Calculated properties

Task: estimate the DFT (r2SCAN) result for the (110) surface of Ca3SiO (Imma) (terminated by half a layer of CaSi, with Ca beneath).
Answer: calculated surface bandgap Eg 0.06 eV

Q: What does r2SCAN+rVV10 give for the (110) surface of Ag2BeSiTe4 (I-4) (ending in half a plane of AgBe over Te)?
A: The calculated surface bandgap Eg is 1.25 eV.

Task: estimate the DFT (r2SCAN) result for the (001) surface of MgRbPO4 (Pnma) (O-terminated, with Rb beneath).
Answer: calculated surface bandgap Eg 4.67 eV

Task: estimate the DFT (r2SCAN) result for the (10-11) surface of SrCa2O3 (P-3m1) (ending in half a plane of Sr over O).
Answer: calculated surface bandgap Eg 2.72 eV

Task: estimate the r2SCAN+rVV10 result for the (010) surface of WSn2O5 (P2_1/c) (O-terminated, with Sn beneath).
Answer: calculated surface bandgap Eg 2.21 eV

Task: estimate the r2SCAN+rVV10 result for the (10-14) surface of ordered Ba0.8Ca0.2S (R-3m) (S-terminated, with Ba, S and Ba beneath).
Answer: calculated surface bandgap Eg 1.36 eV

Q: What does DFT (r2SCAN) give for the (010) surface of alluaudite-like Na3In2P3O12 (terminated by half a layer of Na2O4, with Na beneath)?
A: The calculated surface bandgap Eg is 2.92 eV.

Q: What does r2SCAN+rVV10 give for the (100) surface of Rb5GeP3 (Pnma) (Rb-terminated, with Rb beneath) (remark: The ionisation energy lies outside the usual range, so it may be wrong)?
A: The calculated surface bandgap Eg is 0.54 eV.

Q: What does r2SCAN+rVV10 give for the (1-10) surface of C26H20N4O18Tb2 (P-1) (ending in H (out of C2H2O) over H, O (out of CO), H (out of CH), H (out of HO), O (out of HO), C (out of CH), C (out of CO), O, C2HO (out of C2H2O) and C) (remark: 4f levels left out)?
A: The calculated surface bandgap Eg is 3.44 eV.

Task: estimate the DFT (r2SCAN) result for the (100) surface of MoCaSr2O6 (Pmmn) (terminated by half a layer of O, with O, Sr2CaMoO2, O and 2 O beneath).
Answer: calculated surface bandgap Eg 1.90 eV

Task: estimate the DFT (r2SCAN) result for the (13-40) surface of Tl3AsO4 (P6_3) (terminated by half a layer of Tl2O2, with 2 Tl, AsO3, half a layer of Tl2O2 and 2 Tl beneath).
Answer: calculated surface bandgap Eg 2.88 eV

Task: estimate the DFT (r2SCAN) result for the (001) surface of Nb2Cu3O8 (P-1) (terminated by half a layer of Cu, with O beneath).
Answer: calculated surface bandgap Eg 0.89 eV

Task: estimate the DFT (r2SCAN) result for the (001) surface of CuSeO3 (P-1) (terminated by half a layer of Cu, with SeO beneath).
Answer: calculated surface bandgap Eg 1.00 eV

Task: estimate the DFT (r2SCAN) result for the (111) surface of TlMoO2(PO4) (Fddd) (ending in O over O and TlO).
Answer: calculated surface bandgap Eg 2.79 eV

Q: What does r2SCAN+rVV10 give for the (001) surface of ZnRb2Br4 (P2_1/c) (Br-terminated, with Rb beneath)?
A: The calculated surface bandgap Eg is 4.24 eV.

Q: What does DFT (r2SCAN) give for the (11-20) surface of AlGdO3 (R-3c) (terminated by 2 O, with O beneath)?
A: The calculated surface bandgap Eg is 4.21 eV.

Task: estimate the r2SCAN+rVV10 result for the (001) surface of NaBC6H3F5 (P21) (ending in F over F and C).
Answer: calculated surface bandgap Eg 4.00 eV

Q: What does r2SCAN+rVV10 give for the (010) surface of Si2NCl5 (P2_1/c) (Cl-terminated, with Cl and Cl beneath)?
A: The calculated surface bandgap Eg is 5.86 eV.

Q: What does r2SCAN+rVV10 give for the (010) surface of SnS (P2_12_12_1) (terminated by half a layer of Sn, with Sn beneath)?
A: The calculated surface bandgap Eg is 1.21 eV.

Task: estimate the DFT (r2SCAN) result for the (100) surface of In2Ba7Se6F8 (C2/m) (Se-terminated, with Se, BaIn, Ba, F, F and Se beneath).
Answer: calculated surface bandgap Eg 0.75 eV

Q: What does DFT (r2SCAN) give for the (10-2) surface of Zn2BO4H (P2_1) (ZnO-terminated, with Zn beneath)?
A: The calculated surface bandgap Eg is 3.18 eV.

Task: estimate the r2SCAN+rVV10 result for the (010) surface of Ca2SbF (Cmce) (F-terminated, with Ca beneath).
Answer: calculated surface bandgap Eg 1.21 eV

Task: estimate the DFT (r2SCAN) result for the (102) surface of BeCu2SiSe4 (I-42m) (BeCu2SiSe4-terminated, with BeCu2SiSe4 beneath).
Answer: calculated surface bandgap Eg 0.18 eV

Task: estimate the r2SCAN+U result for the (20-1) surface of mawbyite (PbFe2As2O10H2) (O-terminated, with O, As, H and O beneath).
Answer: calculated surface bandgap Eg 2.18 eV